DFT (r2SCAN) run on AgHgBiF6 (P3) (remark: doubtful) finished: hole effective mass (harmonic mean over directions) = 6.930 mₑ
hybrid DFT (HSE06) run on Co3Ga2Ge (Cmmm), applied [100]–[001] shear of +1.2% finished: calculated band gap = 0.0 eV
DFT (r2SCAN) run on LiYTe2 (P4/mmm) finished: calculated band gap = 0.2 eV
rVV10 run on GeV2S4Se2 (P-3m1) (remark: without LO-TO splitting) finished: top zone-centre optical mode = 385 cm⁻¹
DFT (r2SCAN) run on CsRbThSnS4 (P2/m) (remark: without LO-TO splitting) finished: top zone-centre optical mode = 292 cm⁻¹
DFT-PBEsol run on CaB2GeO6 (R-3) finished: K0 = 137 GPa
vdW-DF-cx run on V3Mo2 (Fmmm) finished: DOS near EF (about ±0.4 eV) = 1.066 states/eV per atom
hybrid DFT (HSE06) run on K2HgSiSSe3 (Cm) finished: min. optical phonon freq. at Γ (imag. as negative) = 38.01 cm⁻¹
PET-MAD-S 1.6 (machine-learned potential) run on HfLi2 (P6/mmm) finished: enthalpy of formation = 0.4 eV per atom
DFT-PBEsol run on CaTaIr (P4/nmm), on the lattice of CaHfIr finished: phonon resistivity ρph perpendicular to c at T = 300 K = 11.32 micro-ohm cm, phonon resistivity ρph parallel to c at T = 300 K = 69.31 micro-ohm cm, electron-phonon coupling constant λ = 0.206, average distance an electron travels between collisions at 300 K = 10.74 nm
PET-MAD-S 1.6 (machine-learned potential) run on MgPb7SSe7 (P3m1) finished: enthalpy of formation = -0.6 eV per atom
BEEF-vdW run on In3Te4 (R-3m), -1.5% [1-100] uniaxial strain finished: DOS near EF (about ±0.2 eV) = 0.240 states/eV per atom, E_strain = 1.040 meV per atom, uniaxial stress (tension positive) = -0.725 GPa